First-principles data

Si (Fd-3m), Si-site Bi impurity at the Frank partial bounding an extrinsic stacking fault, Burgers vector 1/3⟨111⟩, line along ⟨110⟩, fault plane (111), core structure: 5/7 ring, with every atom fourfold, one defect per 15.4 Å of line | DFT-r2SCAN (remark: this method missed its lab check) | defect–dislocation binding energy for q = +1, positive for attraction: 0.78 eV
Mo (Im-3m), Bi on Mo's site at the 1/2⟨111⟩ edge dislocation, Burgers vector 1/2⟨111⟩, line along ⟨112⟩, glide plane (110), one defect per 7.7 Å of line | DFT-PBEsol (remark: the same calculation in r2SCAN missed its lab check in other metals) | binding energy to the dislocation (positive = attractive): 1.77 eV
SiC (P6_3mc), titanium replacing silicon at the carbon-core 30° Shockley partial basal dislocation, 4H polytype, Burgers vector 1/3⟨1-100⟩, line along ⟨11-20⟩, glide plane (0001), core structure: glide set, with its core atoms paired along the line, one defect per 12.3 Å of line | dielectric-dependent r2SCAN hybrid on r2SCAN geometries (remark: the same calculation in r2SCAN missed its lab check in Si) | defect–dislocation binding energy for q = 0, positive for attraction: 0.65 eV
GaAs (F-43m), Ga vacancy at the Ga-core 30° Shockley partial, Burgers vector 1/6⟨112⟩, line along ⟨110⟩, glide plane (111), core structure: glide set, with its core atoms paired along the line, one defect per 16.0 Å of line | DFT-r2SCAN (remark: this method missed its lab check in Si; includes the potential of a charged line, which depends on the cell) | binding energy to the dislocation (positive = attractive) at a Fermi level 0.18 eV above the VBM: 2.21 eV | binding energy to the dislocation (positive = attractive) at a Fermi level 0.88 eV above the VBM: 0.86 eV
GaN (P6_3mc), B_Ga at a perfect a-type screw dislocation in the basal plane, Burgers vector 1/3⟨11-20⟩, line along ⟨11-20⟩, core structure: shuffle set, in the middle of a six-membered ring, one defect per 12.7 Å of line | dielectric-dependent r2SCAN hybrid on r2SCAN geometries (remark: the same calculation in r2SCAN missed its lab check in Si) | defect–dislocation binding energy for q = 0, positive for attraction: 1.62 eV